Computed values

r2SCAN predicts that hexagonal Hf3Ti2Sn3 (P63/mcm, #193) has a unscreened plasma energy of free electrons of 2.29 eV, a least unscreened plasma energy over polarisations of 1.99 eV, a lowest plasmon of 16.26 eV, a sunlight absorbed by an opaque piece of 48 %, a daylight through a 10 nm film of 21 % and a width of hyperbolic range of 0.00 eV.

r2SCAN gives tetragonal ScPd2Sb (I4/mmm, #139) a mean Bader charge (Sc) of 1.60 e, a mean Bader charge (Pd) of -0.66 e and a mean Bader charge (Sb) of -0.28 e.

r²SCAN + SOC predicts that trigonal Tl3Fe2Cl9 (P-3m1, #164) has a magnetic anisotropy constant of 0.041 MJ/m³ and a magnetic anisotropy energy of 0.044 meV per magnetic atom.

r²SCAN+rVV10 shifted to the HSE06 gap predicts that monoclinic K3TlBi2S6 (C2/m, #12) has a refractive index at 589 nm (perpendicular to the ab plane) of 2.75, a refractive index at 589 nm (along a) of 3.21 and a refractive index at 589 nm (along b) of 3.24.

r2SCAN predicts that tetragonal ScVSn (P4/nmm, #129) has a states at the Fermi level per eV per atom of its element (Sc 3d) of 0.92, a states at the Fermi level per eV per atom of its element (V 3d) of 1.26, a states at the Fermi level per eV per atom of its element (Sn 5s) of 0.009 and a states at the Fermi level per eV per atom of its element (Sn 5p) of 0.18.

r²SCAN shifted to the HSE06 gap predicts that monoclinic KCrGeS3 (P21/m, #11) has a refractive index at 589 nm (at 19° from c) of 2.57, a refractive index at 589 nm (at 41° from a) of 3.18 and a refractive index at 589 nm (along b) of 3.38.

r2SCAN gives hexagonal Sc5AlSn3 (P63/mcm, #193) a mean Bader basin volume (Sc) of 13.0 Å³, a mean Bader basin volume (Al) of 24.2 Å³ and a mean Bader basin volume (Sn) of 36.4 Å³.

r2SCAN predicts that monoclinic FeU2Se5 (C2/c, #15) has a mean Bader charge (Fe) of 1.00 e, a mean Bader charge (U) of 1.99 e and a mean Bader charge (Se) of -0.99 e.